{"formula": "amorphous Al72Pb28 oxide", "xc": "r2SCAN+rVV10", "remark": "a learned potential made the glass", "ρ [g/cc]": 4.918, "Young's modulus (Y) [GPa]": 77.0, "average cation coordination": 4.43, "average nearest-neighbor bond length [Å]": 2.012, "formation energy [eV/atom]": -2.75}